r2SCANh predicts that Ge2HfO4 (space group P42/mbc) has a calculated bandgap of 2.84 eV.
r2SCAN meta-GGA predicts that BeAg2TiS4 (space group I-42m, no. 121) (ε_[100] = -2%, uniaxial) has a softest optical mode frequency at q = 0 (negative if unstable) of 47.69 1/cm.
PET-OMat-S (machine-learned potential) predicts that SrAg2SiS4 (space group I222, no. 23) has an average volume per atom of 22.5 A^3/atom.
r2SCAN meta-GGA gives Ba2Ru2RhAuB4 (space group C222) a calculated density of 7.605 g/cm³, an average nearest-neighbor distance of 2.348 Å, a unit cell dimension a of 5.560 Å, a cell length b of 11.58 Å, a c-axis length of 5.560 Å and a mean Ru-site bond distance (CN = 4) of 2.134 Å.
MACE-MPA-0 (machine-learned potential) gives LaCeIr2Ga6 (space group Amm2, no. 38) (+2% equibiaxial strain in (001), other strain components zero) (remark: without LO-TO splitting) a highest phonon wavenumber at q = 0 (without LO–TO splitting) of 228 1/cm.
DFT (PBEsol) predicts that Cu4Zn2Sn2Se7S (space group P1) (at 3 GPa) has a softest optical mode frequency at q = 0 (negative if unstable) of 33.76 1/cm.
r2SCAN meta-GGA gives CaNiSe2 (space group Cmcm, no. 63) an E_form of -1.11 eV per atom.
HSE06 hybrid DFT predicts that tetragonal BaPbO3 ((100) in-plane biaxial strain of +2%) has a calculated bandgap of 0.44 eV.
r2SCAN+D3(BJ) gives In6S2Se2Te5 (space group C2/m) (on the lattice of Sb6S2Se2Te5) an average nearest-neighbor distance of 2.715 Å and an In-site bond distance averaged over the first neighbor shell of 2.906 Å.
HSE06 hybrid DFT predicts that BeZn3Te4 (space group P-4m2, no. 115) ((100) in-plane biaxial strain of +2.4%) has a calculated bandgap of 2.27 eV.
HSE06 hybrid DFT gives Pd3In2S2 (space group R-3m, no. 166) a calculated bandgap of 0.00 eV.
HSE06 hybrid DFT gives Pb4SSeTe2 (space group R3m) a calculated bandgap of 0.96 eV.
revTPSS predicts that MgTiCu2 (space group Fm-3m, no. 225) has an average volume per atom of 14.3 A^3/atom.
DFT (PBEsol) predicts that Ca2Ag2SeTeF2 (space group P4mm, no. 99) has a softest optical mode frequency at q = 0 (negative if unstable) of 49.76 1/cm.
DFT (PBEsol) gives Sc3As2S (space group P-3m1, no. 164) ((0001) in-plane biaxial strain of +3.6%) an average volume per atom of 19.7 A^3/atom.
DFT (PBEsol) gives BeInAlSe3S (space group P1, no. 1) an average volume per atom of 22.8 A^3/atom.